## tetragonal Fe6MoTi2 [I4_1/amd]
r2SCAN meta-GGA results
density ρ: 7.40 g/cm³
E_hull (compound itself excluded from the hull): 76 meV per atom
atomization energy per atom: 4.85 eV/atom
DOS at the Fermi level: 0.67 per eV per atom

## BaFeAs2 [Imm2]
r2SCAN meta-GGA results
density ρ: 5.81 g/cm³
E_hull (compound itself excluded from the hull): 30 meV per atom
atomization energy per atom: 3.87 eV/atom

## monoclinic Nd2O10Tb4 [C2/m]
r2SCAN meta-GGA results
density ρ: 8.07 g/cm³
E_hull (compound itself excluded from the hull): 77 meV per atom

## tetragonal Cu3Ge2Sb5 [P4/mmm]
r²SCAN+rVV10 results
density ρ: 6.89 g/cm³
E_hull (compound itself excluded from the hull): 266 meV per atom
atomization energy per atom: 3.18 eV/atom
DOS at the Fermi level: 0.50 per eV per atom

## orthorhombic FeGa2Rh3TiZn [Pmm2]
r2SCAN meta-GGA results
density ρ: 9.49 g/cm³
E_hull (compound itself excluded from the hull): 59 meV per atom
atomization energy per atom: 4.73 eV/atom
DOS at the Fermi level: 0.22 per eV per atom

## NiCoSnS4 [P4122]
r²SCAN+rVV10 results
density ρ: 5.03 g/cm³
E_hull (compound itself excluded from the hull): 41 meV per atom
atomization energy per atom: 4.17 eV/atom
DOS at the Fermi level: 0.15 per eV per atom

## La3PdAlS7 [P63]
r2SCAN meta-GGA results
density ρ: 4.71 g/cm³
E_hull (compound itself excluded from the hull): 33 meV per atom
atomization energy per atom: 5.25 eV/atom

## orthorhombic As2C2Ca [Pmmm]
r2SCAN meta-GGA results
density ρ: 3.71 g/cm³
E_hull (compound itself excluded from the hull): 717 meV per atom
atomization energy per atom: 4.42 eV/atom
DOS at the Fermi level: 0.21 per eV per atom

## monoclinic AuF2Sb [C2]
r²SCAN+rVV10 results
density ρ: 8.46 g/cm³
E_hull (compound itself excluded from the hull): 57 meV per atom
atomization energy per atom: 3.72 eV/atom
DOS at the Fermi level: 0.12 per eV per atom

## monoclinic IrMnNiScY [C2]
r2SCAN meta-GGA results
density ρ: 7.98 g/cm³
E_hull (compound itself excluded from the hull): 59 meV per atom
atomization energy per atom: 5.20 eV/atom
DOS at the Fermi level: 0.63 per eV per atom

## monoclinic CrO6SbY [Cc]
r²SCAN+U results
density ρ: 5.41 g/cm³
E_hull (compound itself excluded from the hull): 43 meV per atom

## tetragonal BCo6Ni2 [P4/mmm]
r2SCAN meta-GGA results
density ρ: 8.34 g/cm³
E_hull (compound itself excluded from the hull): 201 meV per atom
atomization energy per atom: 4.77 eV/atom
DOS at the Fermi level: 0.77 per eV per atom